{"compound": "wurtzite GaN", "space_group": "P63mc", "system": "interstitial Pt, charge +3, spin 1/2, about C1 symmetry, nucleus: Ga with 4 N at 1.82 to 2.22 Å, 1 Pt at 2.40 Å and 2 Ga at 2.63 to 2.73 Å, 2.4 Å from the atom with the most spin", "method": "PBEsol on HSE06 geometries", "remark": "this charge is never the stable one; the isotropic part lacks core polarization", "⁶⁹Ga isotropic hyperfine coupling [MHz]": -41.2, "b(⁶⁹Ga) (axial hf term, A∥ = a + 2b) [MHz]": 3.11}
{"compound": "β-Ga2O3", "system": "Va_Ga–Ca_Ga center, charge -1, spin 1/2, on the Ga site with 4 O at a mean 1.84 Å and the Ga site with 6 O at a mean 2.00 Å, about C1 symmetry, nucleus: Ga with 4 O at 1.80 to 1.97 Å, 2.71 Å from the atom with the most spin", "method": "hybrid DFT (HSE06)", "remark": "the isotropic part lacks core polarization", "⁶⁹Ga isotropic hyperfine coupling [MHz]": -43.5, "b(⁶⁹Ga) (axial hf term, A∥ = a + 2b) [MHz]": -1.58}